At the PET-MAD-S 1.6 (machine-learned potential) level, AgBC4P2N2 (Cmm2) shows a highest zone-centre vibration of the computed cell of 2161 cm⁻¹.
According to DFT-r2SCAN, a neutral Ir vacancy in BaCaIr2N2 (No. 115) (24 atoms per supercell) has a mean outward shift of the defect site's first shell of neighbours of 0.107 Å and a largest shift of a host atom of 0.162 Å.
According to DFT-r2SCAN, a neutral H interstitial in CaNi4Sb2 (P42/mnm) (28-atom cell) has a density of states within about 0.4 eV of the Fermi level of 0.780 states/eV per atom.
According to MACE-MPA-0 (machine-learned potential), Ga6AlN7 (No. 160) has a shear modulus (Hill average) of 98.30 GPa, a Young's modulus (Hill average) of 243.7 GPa, an elastic constant C11 of 322.4 GPa, an elastic constant C12 of 88.68 GPa, an elastic constant C13 of 55.95 GPa and an elastic constant C33 of 357.9 GPa.
According to SevenNet-l3i5 (machine-learned potential), Br substituting for S (next to 1 Ag, 2 Y and 1 Zr) in YAgZrS4 (Imma) (1 in 16) has a substitution energy of -0.1 eV.
At the DFT (LDA) level, Re incorporated on the Ge sublattice in thortveitite-type indium digermanate (No. 12) (1/8 substitution) (remark: doubtful: the moment doesn't fit the electron count, so bands are partly filled on this k-mesh) shows a net spin moment of the cell of 1.764 μB and a largest spin moment on one atom of 1.174 μB.
According to DFT-PBEsol, Ba4PBiO (I4mm) has an electron effective mass of 0.18 m_e.
At the PET-OMat-S (machine-learned potential) level, the (101) Ru2CoAl2 surface (No. 139) (slab thickness = 9.0 Å) shows a surface energy of 2.4 J/m2.